Computed values

formula, symmetry, system, method, a-axis lattice constant [angstrom], b [angstrom], c [angstrom], theoretical density [g/cc], mean nearest-neighbour distance [angstrom], shortest bond length from Co to its first coordination sphere [angstrom]
CoNiSi₄, "Pmmn, no. 59", (100)-plane biaxial strain: -3%, r²SCAN, 3.848, 5.183, 7.310, 5.238, 2.241, 2.225